Simulation summary

compound & system & theory & remark & core-level Rh 3d5/2 binding energy (from the Fermi level, calibrated to one measured line) [eV] & core-level Rh 3d5/2 binding-energy shift (relative to the substrate's own line) [eV] \\
\hline
adsorbate-free Rh(111) & surface Rh atom (bonded to 9 Rh, and to I of the adsorbate; level with the adsorbate-free surface's top heavy atom; one of 7 alike) beside reacted TiI4 (split into I3Ti (on Rh) and I (on Rh)), coverage 1.01 per nm² & RPBE ΔSCF on r2SCAN+rVV10 geometries & its lab check passed, but had no case like this; other products may be lower & 306.87 & -0.35 \\